crystal & space group & method & computed band gap [eV] \\
\hline
Ti$_{2}$YCeBa$_{2}$N$_{6}$ & Cc & HSE06 & 2.07 \\
Zn$_{8}$SeS$_{7}$ & Pmn2$_{1}$ & HSE06 & 2.88 \\
orthorhombic Ag8 Be1 Mg3 & Amm2, No. 38 & PBEsol & 0.00 \\
YbGeF6 & R-3 & r2SCAN & 0.00 \\